| Formula | Symmetry | Functional | Volume per atom [A^3/atom] |
|---|---|---|---|
| CaY3H6 | R-3m | r2SCANh | 14.3 |
| CdMoTe₂ | Cm | r2SCAN+rVV10 | 31.9 |